r2SCAN+rVV10 gives an O atom (in C5H5MgO3; bonded to 2 O) of the adsorbed product of the step O-Mg(C5H5)* + O3 → O-Mg(C5H5O3)* (earlier: MgCp2 binds at O-H and loses Cp as CpH) on hydroxylated (111) surface of MgO with a bridging OH coverage of 13.1 nm⁻² (surface coverage 1.09 nm⁻²) (remark: the product may have lower forms) a minimum bond distance r_min(O–O) of 1.44 angstrom, a longest O–O bond length of 1.45 angstrom and a vertical position with respect to the top non-H surface atom prior to adsorption of 4.7 angstrom.